Computed values

Ta2NbSb (Ama2); PBE; electronic density of states near the Fermi level (within about 0.4 eV) 0.512 states/eV per atom; excess enthalpy over a mechanical mixture of Pm-3n Nb3Sb and Pm-3n Ta3Sb -0.062 meV atom⁻¹
Hf4CN3 (Pm-3m), H-on-N substitution, 1 in 12; MACE-MPA-0 (machine-learned potential); ΔE_sub 3.5 eV
CsRbSnCl6 (F-43m); PBEsol; B0 12 GPa
MgZnO2, (001)-oriented slab, about 9 Å thick ({100} on the underlying cubic axes), with Ca for the outermost Zn; vdW-DF2; electron affinity (EA) 0.9 eV
Al2CS(11-20) (R3m), 5.1 Å film; PBEsol; vacuum work function 3.7 eV
Cs2SnI6 (Fm-3m), (111) surface, 20.9 Å film; LDA; calculated Eg 0.3 eV
CsK3Br4 (Im-3m), Se substituting for Br, 25% Se; PBE; net spin magnetic moment per cell 1 Bohr magnetons; highest spin magnetic moment among all atomic sites 0.347 Bohr magnetons
Cd2MnS3 (P3m1), P substituting for S (next to 3 Cd and 1 Mn), 1 in 12; PBE (remark: not the ground state); ΔE_sub 1.8 eV
WMo3Se8 (Pmm2); PBE+D3(BJ); atomic volume 20 A^3/atom
Cd4ZnTe5 (Imm2); r2SCAN; me* 0.09 m_0
InGaAl2Sb4 (P-4m2); PBE; VRH shear modulus G 26.17 GPa; Young's modulus (Voigt–Reuss–Hill average) 65.76 GPa; C11 84.82 GPa; C12 17.64 GPa
CsRbS3 (Cmc21); PBEsol; a-axis length 7.635 angstrom; lattice parameter b 10.40 angstrom; lattice parameter c 7.800 angstrom; density ρ 3.373 g/cc; average distance from each atom to its closest neighbor 2.579 angstrom; mean Rb–neighbor distance (9 nearest neighbors) 3.482 angstrom